{"formula": "cubic Ag₃Zn", "sg": "Pm3̄m, no. 221", "xc": "revPBE", "mean Fermi velocity [10⁵ m/s]": 11.93}
{"formula": "L12 PtAu3", "sg": "Pm-3m", "xc": "PBE", "remark": "doubtful", "mean Fermi velocity [10⁵ m/s]": 6.581}
{"formula": "PtNiCu2", "sg": "C2/m", "xc": "optB88-vdW", "remark": "doubtful", "mean Fermi velocity [10⁵ m/s]": 4.419}
{"formula": "trigonal TiCrSb₂", "sg": "P3̄m1, no. 164", "xc": "LDA", "mean Fermi velocity [10⁵ m/s]": 2.219, "largest spin moment on one atom [μB]": 2.248}
{"formula": "trigonal palladium ditelluride", "sg": "P3̄m1, no. 164", "xc": "r²SCAN", "remark": "doubtful", "mean Fermi velocity [10⁵ m/s]": 6.185}
{"formula": "orthorhombic Cu₃Zn", "sg": "Pmmm, no. 47", "xc": "PBEsol", "remark": "doubtful", "mean Fermi velocity [10⁵ m/s]": 9.351}
{"formula": "Janus PtSSe", "xc": "PBE", "mean Fermi velocity [10⁵ m/s]": 4.033}
{"formula": "CrB-type calcium monosilicide", "xc": "PBE", "remark": "doubtful", "mean Fermi velocity [10⁵ m/s]": 3.478}
{"formula": "hcp Tc", "sg": "P63/mmc", "xc": "PBE", "remark": "doubtful", "mean Fermi velocity [10⁵ m/s]": 4.969}
{"formula": "L12 LaPd3", "sg": "Pm-3m", "xc": "r²SCAN", "mean Fermi velocity [10⁵ m/s]": 7.943}
{"formula": "HfCd", "sg": "P4/nmm", "xc": "PBEsol", "remark": "doubtful", "mean Fermi velocity [10⁵ m/s]": 4.525}
{"formula": "cubic YSn₃", "sg": "Pm3̄m, no. 221", "xc": "PBEsol+SOC", "mean Fermi velocity [10⁵ m/s]": 6.799}
{"formula": "CrB-type strontium monosilicide", "xc": "PBE+D3", "remark": "doubtful", "mean Fermi velocity [10⁵ m/s]": 3.611}
{"formula": "hexagonal HfZrN₂", "sg": "P6̄m2, no. 187", "xc": "PBEsol", "remark": "doubtful", "mean Fermi velocity [10⁵ m/s]": 4.741}
{"formula": "cubic MgLiBi", "sg": "F4̄3m, no. 216", "xc": "PBE", "mean Fermi velocity [10⁵ m/s]": 6.427}
{"formula": "HfN", "sg": "P63/mmc", "xc": "PBEsol", "remark": "doubtful", "mean Fermi velocity [10⁵ m/s]": 5.175}